Simulation summary

Calculations on Li2Cr5(PO4)4 in P-1, triclinic with r²SCAN+U yield a Bader partial charge averaged over Li sites of 0.91 e, a Bader partial charge averaged over Cr sites of 1.53 e, a Bader partial charge averaged over P sites of 3.88 e and a Bader partial charge averaged over O sites of -1.56 e.